First-principles data

## ferroelectric NbLiO₃ [R3c, No. 161], substitutional manganese on the niobium site (MnNb)
r²SCAN with HSE06 band edges results
remark: this method missed its lab check on levels
zero-phonon line energy E_ZPL for capture of a hole by the defect with charge -2: 3.34 eV
Franck-Condon shift dFC for capture of a hole by a center of charge -2: 0.99 eV
average phonon energy for hole capture in charge state -2: 76 meV
lower limit of the Huang-Rhys parameter for hole capture at q = -2: 13.0
classical barrier for nonradiative hole capture in charge state -2: 1.40 eV
emission linewidth at 300 K for hole capture by the -2 charge state: 0.68 eV

## SiO2 on 4H-SiC(11-20), C atom (bonded to 1 O at 1.46 Å and 3 Si at 1.82 to 1.93 Å; 2.6 Å from the defect's centre; 0.8 Å into the 4H-SiC from the interface) at N on C's site with added H (charge +2; 0.5 Å into the 4H-SiC from the interface) in a stack
PBEsol ΔSCF on HSE06 geometries results
remark: atoms' shifts narrowly missed their lab check; one small model of the interface
C 1s binding energy shift with respect to the average in the interior of defect-free 4H-SiC: 2.63 eV
initial-state part of ΔEB(C 1s) w.r.t. the mean EB of interior sites in 4H-SiC with the defect absent: 2.28 eV
C 1s binding energy shift due to final-state effects, relative to the average inside the 4H-SiC with the defect absent: 0.35 eV

## YAG (Y3Al5O12) [Ia-3d], K on Al's site, on the 16a site with 6 O neighbours at a mean 1.92 Å
HSE06 hybrid DFT results
remark: a lower state may be missing
PL FWHM (300 K, electron capture, initial charge -1): 0.81 eV

## a-InGaZnO (In:Ga:Zn = 2:1:2), metal with a share of the trapped electrons at interstitial H (charge -1; with two electrons trapped on metals)
r²SCAN ΔSCF results
remark: not checked against measurements; a learned potential made the glass; most sites may ionize in a larger cell; most sites include a lasting rearrangement of the glass; most sites are probably less stable than at charge +1
site-to-site variation (1σ) in the Zn 2p core-level shift across the 13 sites where the atom in question is Zn: 0.38 eV